- MnGeN2 (space group #194): HSE06 hybrid DFT (remark: doubtful) wavenumber of the lowest-lying optical phonon at the Brillouin zone centre (negative if imaginary) 60.22 1/cm
- Al7ZnBa2 (space group #115): HSE06 hybrid DFT (remark: doubtful) DOS within ~0.2 eV of EF 0.245 states/eV per atom